Computed values

1. monoclinic Rb3CePm2S6 (rubidium cerium promethium sulfide) (No. 12): HSE06 (remark: 4f levels left out) calculated lowest direct bandgap 2.89 eV
2. HoTaO4 (C2/c): r2SCAN C11 301 GPa, C12 90.0 GPa, C13 159 GPa, C22 257 GPa, C23 101 GPa, C33 306 GPa